{"compound": "Bi₃Te₂Se", "space_group": "P3̄m1, no. 164", "system": "using the Bi₃Te₂S cell parameters", "method": "PBE+D3(BJ)", "single-crystal elastic constant C44 [GPa]": 43.27}
{"compound": "Nb4C3Hf", "space_group": "P63/mmc", "method": "PET-OMat-S (machine-learned potential)", "single-crystal elastic constant C44 [GPa]": 44.23, "Poisson's ratio (Voigt–Reuss–Hill average)": 0.341, "longitudinal wave speed cL in a polycrystal [km s⁻¹]": 5.772, "aggregate shear-wave velocity VS [km s⁻¹]": 2.834, "Debye temperature from elastic constants [K]": 393.9}
{"compound": "AgCuPt", "space_group": "P3m1", "method": "EAM (force field)", "single-crystal elastic constant C44 [GPa]": 40.36, "Poisson's ratio (Voigt–Reuss–Hill average)": 0.346, "longitudinal wave speed cL in a polycrystal [km s⁻¹]": 3.903, "aggregate shear-wave velocity VS [km s⁻¹]": 1.895, "Debye temperature from elastic constants [K]": 260.7}
{"compound": "CuNaAs", "space_group": "P6₃/mmc, no. 194", "method": "SevenNet-l3i5 (machine-learned potential)", "single-crystal elastic constant C44 [GPa]": 14.41, "Poisson's ratio (Voigt–Reuss–Hill average)": 0.318, "longitudinal wave speed cL in a polycrystal [km s⁻¹]": 3.901, "aggregate shear-wave velocity VS [km s⁻¹]": 2.014, "Debye temperature from elastic constants [K]": 244.4}
{"compound": "Pd", "space_group": "Fm-3m", "method": "optB88-vdW", "single-crystal elastic constant C44 [GPa]": 69.20, "observed": "C44 = 72 GPa (fcc, 300 K)"}
{"compound": "MgAl4", "space_group": "R-3m", "method": "PET-OMat-S (machine-learned potential)", "single-crystal elastic constant C44 [GPa]": 31.02}
{"compound": "TaSi₅C₆", "space_group": "P3m1, no. 156", "method": "PET-OMAD-S (machine-learned potential)", "single-crystal elastic constant C44 [GPa]": 47.03}
{"compound": "ZnBa₂S₃", "space_group": "P6̄, no. 174", "method": "SevenNet-0 (machine-learned potential)", "single-crystal elastic constant C44 [GPa]": 6.77, "Poisson's ratio (Voigt–Reuss–Hill average)": 0.344, "longitudinal wave speed cL in a polycrystal [km s⁻¹]": 3.374, "aggregate shear-wave velocity VS [km s⁻¹]": 1.645, "Debye temperature from elastic constants [K]": 164.1}
{"compound": "LuCu₂Y", "space_group": "Fm3̄m, no. 225", "method": "DFT-PBE", "single-crystal elastic constant C44 [GPa]": 37.25, "Poisson's ratio (Voigt–Reuss–Hill average)": 0.289, "longitudinal wave speed cL in a polycrystal [km s⁻¹]": 3.943, "aggregate shear-wave velocity VS [km s⁻¹]": 2.149, "Debye temperature from elastic constants [K]": 260.9}
{"compound": "AlIn₄P₅", "space_group": "R3m, no. 160", "method": "SevenNet-l3i5 (machine-learned potential)", "single-crystal elastic constant C44 [GPa]": 33.73, "Poisson's ratio (Voigt–Reuss–Hill average)": 0.254, "Vickers hardness (empirical model) [GPa]": 5.630, "longitudinal wave speed cL in a polycrystal [km s⁻¹]": 5.181, "aggregate shear-wave velocity VS [km s⁻¹]": 2.975, "Debye temperature from elastic constants [K]": 335.2}
{"compound": "Cd₂SeTe", "space_group": "R3m, no. 160", "method": "PET-OMat-S (machine-learned potential)", "single-crystal elastic constant C44 [GPa]": 11.71, "Poisson's ratio (Voigt–Reuss–Hill average)": 0.344, "longitudinal wave speed cL in a polycrystal [km s⁻¹]": 3.268, "aggregate shear-wave velocity VS [km s⁻¹]": 1.595, "Debye temperature from elastic constants [K]": 166.2}
{"compound": "Ga₂S₃", "space_group": "P3̄m1, no. 164", "system": "using the In₂S₃ cell parameters", "method": "PET-OMat-S+D3(BJ) (machine-learned potential)", "single-crystal elastic constant C44 [GPa]": 5.91, "Poisson's ratio (Voigt–Reuss–Hill average)": 0.172}
{"compound": "Ge₉Si", "space_group": "R3m, no. 160", "method": "MACE-MPA-0 (machine-learned potential)", "single-crystal elastic constant C44 [GPa]": 38.16, "Poisson's ratio (Voigt–Reuss–Hill average)": 0.258, "Vickers hardness (empirical model) [GPa]": 6.523, "longitudinal wave speed cL in a polycrystal [km s⁻¹]": 5.190, "aggregate shear-wave velocity VS [km s⁻¹]": 2.965, "Debye temperature from elastic constants [K]": 344.7}
{"compound": "Mo₄TiZrN₆", "space_group": "P3̄m1, no. 164", "method": "PET-OMAD-S (machine-learned potential)", "single-crystal elastic constant C44 [GPa]": 241.9}
{"compound": "PbSn4Se5", "space_group": "I4/mmm", "method": "DFT-PBE", "single-crystal elastic constant C44 [GPa]": 18.62, "Poisson's ratio (Voigt–Reuss–Hill average)": 0.247, "longitudinal wave speed cL in a polycrystal [km s⁻¹]": 3.738, "aggregate shear-wave velocity VS [km s⁻¹]": 2.168, "Debye temperature from elastic constants [K]": 234.6}
{"compound": "VSi5C6", "space_group": "P3m1", "method": "PET-OMat-S (machine-learned potential)", "single-crystal elastic constant C44 [GPa]": 90.36, "Poisson's ratio (Voigt–Reuss–Hill average)": 0.234, "longitudinal wave speed cL in a polycrystal [km s⁻¹]": 10.59, "aggregate shear-wave velocity VS [km s⁻¹]": 6.242, "Debye temperature from elastic constants [K]": 935.0}
{"compound": "ZnLa", "space_group": "Pm3̄m, no. 221", "method": "DFT (LDA)", "single-crystal elastic constant C44 [GPa]": 41.49, "Poisson's ratio (Voigt–Reuss–Hill average)": 0.299, "longitudinal wave speed cL in a polycrystal [km s⁻¹]": 3.690, "aggregate shear-wave velocity VS [km s⁻¹]": 1.974, "Debye temperature from elastic constants [K]": 227.2}
{"compound": "Ga₆PAs₅", "space_group": "P3m1, no. 156", "method": "GFN1-xTB (tight binding)", "single-crystal elastic constant C44 [GPa]": 26.02, "Poisson's ratio (Voigt–Reuss–Hill average)": 0.288, "Vickers hardness (empirical model) [GPa]": 4.322, "longitudinal wave speed cL in a polycrystal [km s⁻¹]": 4.482, "aggregate shear-wave velocity VS [km s⁻¹]": 2.445, "Debye temperature from elastic constants [K]": 282.2}
{"compound": "MoWO₄", "space_group": "P6̄m2, no. 187", "method": "PBE+U+D3(BJ)", "remark": "doubtful", "single-crystal elastic constant C44 [GPa]": 9.79, "Poisson's ratio (Voigt–Reuss–Hill average)": 0.270}
{"compound": "Al₂NP", "space_group": "P3m1, no. 156", "method": "DFT-PBE", "remark": "doubtful", "single-crystal elastic constant C44 [GPa]": 52.16, "Poisson's ratio (Voigt–Reuss–Hill average)": 0.280, "Vickers hardness (empirical model) [GPa]": 8.648, "longitudinal wave speed cL in a polycrystal [km s⁻¹]": 8.347, "aggregate shear-wave velocity VS [km s⁻¹]": 4.614, "Debye temperature from elastic constants [K]": 617.0}
{"compound": "ZnHgCdTe₃", "space_group": "P3m1, no. 156", "method": "Stillinger-Weber (force field)", "single-crystal elastic constant C44 [GPa]": 15.20, "Poisson's ratio (Voigt–Reuss–Hill average)": 0.327, "longitudinal wave speed cL in a polycrystal [km s⁻¹]": 3.275, "aggregate shear-wave velocity VS [km s⁻¹]": 1.659, "Debye temperature from elastic constants [K]": 174.7}
{"compound": "Ta₂VTi₂C₅", "space_group": "R3̄m, no. 166", "method": "PET-MAD-S 1.6 (machine-learned potential)", "single-crystal elastic constant C44 [GPa]": 198.8, "Poisson's ratio (Voigt–Reuss–Hill average)": 0.225, "longitudinal wave speed cL in a polycrystal [km s⁻¹]": 7.004, "aggregate shear-wave velocity VS [km s⁻¹]": 4.171, "Debye temperature from elastic constants [K]": 631.5}
{"compound": "GaInTe₂", "space_group": "P6̄m2, no. 187", "method": "MACE-MPA-0+D3(BJ) (machine-learned potential)", "single-crystal elastic constant C44 [GPa]": 12.98}
{"compound": "ZnCd₄Mg₂Se₇", "space_group": "R3m, no. 160", "method": "PET-OMAD-S (machine-learned potential)", "single-crystal elastic constant C44 [GPa]": 12.42, "Poisson's ratio (Voigt–Reuss–Hill average)": 0.368, "longitudinal wave speed cL in a polycrystal [km s⁻¹]": 3.770, "aggregate shear-wave velocity VS [km s⁻¹]": 1.721, "Debye temperature from elastic constants [K]": 193.2}
{"compound": "TiLi₂TeO₆", "space_group": "R3, no. 146", "method": "MACE-MPA-0+D3(BJ) (machine-learned potential)", "single-crystal elastic constant C44 [GPa]": 106.8, "Poisson's ratio (Voigt–Reuss–Hill average)": 0.221, "longitudinal wave speed cL in a polycrystal [km s⁻¹]": 7.488, "aggregate shear-wave velocity VS [km s⁻¹]": 4.482, "Debye temperature from elastic constants [K]": 684.5}
{"compound": "MoNb₂Zr₂C₅", "space_group": "R3̄m, no. 166", "method": "PET-OMat-S (machine-learned potential)", "single-crystal elastic constant C44 [GPa]": 183.8, "Poisson's ratio (Voigt–Reuss–Hill average)": 0.248, "longitudinal wave speed cL in a polycrystal [km s⁻¹]": 7.977, "aggregate shear-wave velocity VS [km s⁻¹]": 4.615, "Debye temperature from elastic constants [K]": 669.5}
{"compound": "rock salt TaC", "method": "DFT-PBE", "single-crystal elastic constant C44 [GPa]": 175.9, "Poisson's ratio (Voigt–Reuss–Hill average)": 0.226, "longitudinal wave speed cL in a polycrystal [km s⁻¹]": 6.579, "aggregate shear-wave velocity VS [km s⁻¹]": 3.914, "Debye temperature from elastic constants [K]": 576.0, "observed": "C44 = 190 GPa (B1, single crystal, neutron data), Poisson's ratio = 0.24 (298 K), Debye temperature = 573 K (from elastic constants, per gram-atom of alloy)"}
{"compound": "Ag2AlInTe4", "space_group": "I-4", "method": "PET-OMat-S (machine-learned potential)", "single-crystal elastic constant C44 [GPa]": 20.42, "Poisson's ratio (Voigt–Reuss–Hill average)": 0.333, "longitudinal wave speed cL in a polycrystal [km s⁻¹]": 3.279, "aggregate shear-wave velocity VS [km s⁻¹]": 1.643, "Debye temperature from elastic constants [K]": 170.6}
{"compound": "CuCo2Ni", "space_group": "I4/mmm", "method": "SevenNet-l3i5 (machine-learned potential)", "single-crystal elastic constant C44 [GPa]": 122.6, "Poisson's ratio (Voigt–Reuss–Hill average)": 0.344, "longitudinal wave speed cL in a polycrystal [km s⁻¹]": 6.260, "aggregate shear-wave velocity VS [km s⁻¹]": 3.051, "Debye temperature from elastic constants [K]": 457.4}
{"compound": "Cd₃S₂Te", "space_group": "P3m1, no. 156", "method": "PET-OMat-S (machine-learned potential)", "single-crystal elastic constant C44 [GPa]": 10.60, "Poisson's ratio (Voigt–Reuss–Hill average)": 0.358, "longitudinal wave speed cL in a polycrystal [km s⁻¹]": 3.568, "aggregate shear-wave velocity VS [km s⁻¹]": 1.679, "Debye temperature from elastic constants [K]": 182.4}
{"compound": "AsSb3Se2Te4", "space_group": "R3m", "method": "MACE-MPA-0+D3(BJ) (machine-learned potential)", "single-crystal elastic constant C44 [GPa]": 27.92, "Poisson's ratio (Voigt–Reuss–Hill average)": 0.296}
{"compound": "Al₄PAs₃", "space_group": "I4̄2m, no. 121", "method": "PET-OMat-S (machine-learned potential)", "single-crystal elastic constant C44 [GPa]": 52.79}